DFT results

1. NbMoSe₂Te₂, freestanding sheet, both in-plane lattice constants changed by -1.5%: WC density of states within about 0.2 eV of the Fermi level 0.451 states/eV per atom
2. Ti₄CN₃ (P4/mmm), +2% [001] uniaxial strain, lateral dimensions fixed: GGA-PBE density of states within about 0.2 eV of the Fermi level 0.408 states/eV per atom, energy relative to the unstrained cell 6.211 meV/atom, uniaxial stress, positive in tension 9.885 GPa
3. TaPbSe2 (P-6m2): GGA-PBEsol density of states within about 0.2 eV of the Fermi level 0.443 states/eV per atom, mean Fermi velocity 4.936 10⁵ m/s
4. GeSi₄C₅ (R3m), under an applied pressure of 10 GPa: LDA density of states within about 0.2 eV of the Fermi level 0.152 states/eV per atom
5. Nb₂Mo₄IrPt (Pm), +0.8% strain applied along the [010] axis: PW91 density of states within about 0.2 eV of the Fermi level 1.177 states/eV per atom, energy relative to the unstrained cell 1.276 meV/atom, uniaxial stress, positive in tension 3.107 GPa
6. AgAu4Sn (P-6m2): GGA-PBEsol density of states within about 0.2 eV of the Fermi level 0.230 states/eV per atom
7. Ga2NSb (P-4m2): r²SCAN density of states within about 0.2 eV of the Fermi level 0.411 states/eV per atom, mean Fermi velocity 6.893 10⁵ m/s
8. ZrCS (C2/m), (001)-plane biaxial strain: +2%: GGA-PBE density of states within about 0.2 eV of the Fermi level 0.220 states/eV per atom, energy relative to the unstrained cell 6.361 meV/atom, mean in-plane stress, positive in tension 3.650 GPa
9. Ge₅C₃ (Cm), (001)-plane biaxial strain: +3%: GFN1-xTB (tight binding) density of states within about 0.2 eV of the Fermi level 0.133 states/eV per atom, energy relative to the unstrained cell 10.36 meV/atom, mean in-plane stress, positive in tension 3.523 GPa
10. Cs2TiPCl (P-6m2): LDA density of states within about 0.2 eV of the Fermi level 0.607 states/eV per atom, spin polarisation near the Fermi level 72.21 %, largest spin moment on one atom 1.040 μB
11. LiSn₂C₄ (Amm2): GGA-PBE density of states within about 0.2 eV of the Fermi level 0.274 states/eV per atom
12. MoPBr (P6̄m2): LDA (VWN) density of states within about 0.2 eV of the Fermi level 0.867 states/eV per atom